## Pb2CdI6 [P-31m], -1.5% biaxial strain in the (0001) plane
PET-OMAD-S+D3(BJ) (machine-learned potential) results
remark: without LO-TO splitting
highest Γ-point phonon frequency: 128 1/cm

## WO3 [Pm-3m, no. 221], +2.4% biaxial strain in the (111) plane
SevenNet-l3i5 (machine-learned potential) results
remark: without LO-TO splitting
highest Γ-point phonon frequency: 580 1/cm

## La2Y2PSbBi2 [P2/m], +2.4% biaxial strain in the (100) plane, other dimensions held
PET-MAD-S 1.6 (machine-learned potential) results
remark: without LO-TO splitting
highest Γ-point phonon frequency: 196 1/cm

## TaNi2Si2 [I4/mmm, no. 139]
HSE06 results
remark: without LO-TO splitting
highest Γ-point phonon frequency: 564 1/cm